Simulation summary

1. LiMnTiO4 (C2/c): r²SCAN+U hole mass (along b) 2.7 m_e, hole mass (at 5° from the normal to the bc plane) 3.9 m_e, hole mass (at 5° from c) 5.9 m_e